Simulation summary

Pt2TiNbS8 (C2/m) by r2SCAN+rVV10 => mean bond length between the Ti site and its 6 nearest neighbours 2.453 Å
PtTiO4 (P2/m) by GGA-PBEsol => mean bond length between the Ti site and its 6 nearest neighbours 1.963 Å
TiMo2S3Se3 (Cm) by r2SCAN+D3(BJ) => mean bond length between the Ti site and its 6 nearest neighbours 2.444 Å
Bi3RuTi2O9 (C2/m) by r²SCAN => mean bond length between the Ti site and its 6 nearest neighbours 2.016 Å
Zr5TiC6 (C2/m) by r²SCAN => mean bond length between the Ti site and its 6 nearest neighbours 2.283 Å
HfTiSe2Te2 (C2/m) by rev-vdW-DF2 => mean bond length between the Ti site and its 6 nearest neighbours 2.717 Å
Ge2TiTe4 (C2/m) by r²SCAN => mean bond length between the Ti site and its 6 nearest neighbours 2.808 Å
TiCuSr3O6 (C2/c) by GGA-PBEsol => mean bond length between the Ti site and its 6 nearest neighbours 1.975 Å